{"formula": "β-Ga2O3", "sg": "C2/m", "case": "Li on Ga's site next to Zr on Ga's site, charge +1, spin 1, on the Ga site with 4 O at a mean 1.84 Å and the Ga site with 6 O at a mean 2.00 Å, about C1 symmetry, nucleus: Ga with 6 O at 1.93 to 2.06 Å, 2.01 Å from the atom with the most spin", "xc": "r2SCAN on HSE06 geometries", "remark": "the isotropic part lacks core polarization; in a test radical the isotropic part was over 25% off the all-electron value", "Fermi contact term for ⁶⁹Ga [MHz]": -34.9, "dipolar hyperfine coupling T(⁶⁹Ga) (A∥ = A_iso + 2T) [MHz]": -0.58}
{"formula": "wurtzite GaN", "sg": "P63mc", "case": "Ca on Ga's site next to interstitial F, charge -1, spin 1/2, about C1 symmetry, nucleus: Ga with 4 N at 1.93 to 1.97 Å, 1.97 Å from the atom with the most spin", "xc": "r2SCAN on HSE06 geometries", "remark": "the isotropic part lacks core polarization; in a test radical the isotropic part was over 25% off the all-electron value", "Fermi contact term for ⁶⁹Ga [MHz]": -75.4, "dipolar hyperfine coupling T(⁶⁹Ga) (A∥ = A_iso + 2T) [MHz]": -2.42}
{"formula": "alpha-Al2O3", "sg": "R-3c", "case": "C on Al's site next to Ga on Al's site, charge +3, spin 1, about C1 symmetry, nucleus: Ga with 5 O at 1.84 to 2.11 Å, part of the defect, 3.36 Å from the atom with the most spin", "xc": "DD-PBE0 on HSE06 geometries", "remark": "the isotropic part lacks core polarization", "Fermi contact term for ⁶⁹Ga [MHz]": -2.21, "dipolar hyperfine coupling T(⁶⁹Ga) (A∥ = A_iso + 2T) [MHz]": 0.28}
{"formula": "zinc-blende gallium arsenide", "sg": "#216", "case": "pair made of a selenium atom occupying an arsenic lattice site and hydrogen at an interstitial site (Se_As–H_i), charge +1, spin 1/2, about C3v symmetry, nucleus: Ga with 4 As at 2.44 to 2.45 Å, 6.82 Å from the atom with the most spin, mean of 3 alike", "xc": "r2SCAN on HSE06 geometries", "remark": "this charge is never the stable one; the isotropic part lacks core polarization; in a test radical the isotropic part was over 25% off the all-electron value", "Fermi contact term for ⁶⁹Ga [MHz]": 36.9, "dipolar hyperfine coupling T(⁶⁹Ga) (A∥ = A_iso + 2T) [MHz]": 3.42}
{"formula": "diamond cubic silicon", "sg": "#227", "case": "pair made of substitutional gallium and chromium at an interstitial site (Ga_Si–Cr_i), charge 0, spin 5/2, about C3v symmetry, nucleus: Ga with 4 Si at 2.33 to 2.47 Å and 1 Cr at 2.51 Å, part of the defect, 2.51 Å from the atom with the most spin", "xc": "HSE", "remark": "the isotropic part lacks core polarization", "Fermi contact term for ⁶⁹Ga [MHz]": -18.9, "dipolar hyperfine coupling T(⁶⁹Ga) (A∥ = A_iso + 2T) [MHz]": -1.28}
{"formula": "wurtzite aluminum nitride", "sg": "#186", "case": "pair made of a gallium atom occupying an aluminum lattice site and an aluminum vacancy (GaAl–VAl), charge -2, spin 1/2, about Cs symmetry, nucleus: Ga with 4 N at 1.91 to 1.95 Å, part of the defect, 1.92 Å from the atom with the most spin", "xc": "HSE", "remark": "the isotropic part lacks core polarization", "Fermi contact term for ⁶⁹Ga [MHz]": -92.1, "dipolar hyperfine coupling T(⁶⁹Ga) (A∥ = A_iso + 2T) [MHz]": 3.24}
{"formula": "InGaZnO4 (IGZO)", "sg": "#10", "case": "pair made of a lithium atom occupying a zinc lattice site and a magnesium atom occupying a zinc lattice site (LiZn–MgZn), Ga and Zn ordered in rows, charge 0, spin 1/2, about C1 symmetry, nucleus: Ga with 4 O at 1.84 to 1.88 Å, 2.65 Å from the atom with the most spin", "xc": "r2SCAN on HSE06 geometries", "remark": "the isotropic part lacks core polarization; in a test radical the isotropic part was over 25% off the all-electron value", "Fermi contact term for ⁶⁹Ga [MHz]": -31.9, "dipolar hyperfine coupling T(⁶⁹Ga) (A∥ = A_iso + 2T) [MHz]": -0.38}
{"formula": "β-silicon carbide", "case": "gallium atom occupying a silicon lattice site (GaSi), 3C polytype, charge 0, spin 1/2, about C3v symmetry, nucleus: Ga with 4 C at 1.98 to 2.11 Å, part of the defect, 2.11 Å from the atom with the most spin", "xc": "HSE", "remark": "the isotropic part lacks core polarization", "Fermi contact term for ⁶⁹Ga [MHz]": -153, "dipolar hyperfine coupling T(⁶⁹Ga) (A∥ = A_iso + 2T) [MHz]": 30.0}
{"formula": "wurtzite zinc oxide", "case": "pair made of a copper atom occupying a zinc lattice site and a gallium atom occupying a zinc lattice site (CuZn–GaZn), charge +1, spin 1/2, about C1 symmetry, nucleus: Ga with 4 O at 1.84 to 1.87 Å, part of the defect, 3.37 Å from the atom with the most spin", "xc": "r2SCAN on HSE06 geometries", "remark": "rough, as it's sensitive to the k-mesh; the isotropic part lacks core polarization; in a test radical the isotropic part was over 25% off the all-electron value", "Fermi contact term for ⁶⁹Ga [MHz]": -3.66, "dipolar hyperfine coupling T(⁶⁹Ga) (A∥ = A_iso + 2T) [MHz]": 0.42}
{"formula": "zinc-blende gallium phosphide", "sg": "#216", "case": "pair made of a nitrogen atom occupying a phosphorus lattice site and an oxygen atom occupying a phosphorus lattice site (NP–OP), charge 0, spin 1/2, about Cs symmetry, nucleus: Ga with 1 N at 2.05 Å and 2 P at 2.43 Å, with the most spin", "xc": "DD-PBE0 on HSE06 geometries", "remark": "the isotropic part lacks core polarization", "Fermi contact term for ⁶⁹Ga [MHz]": 2147, "dipolar hyperfine coupling T(⁶⁹Ga) (A∥ = A_iso + 2T) [MHz]": 71.0}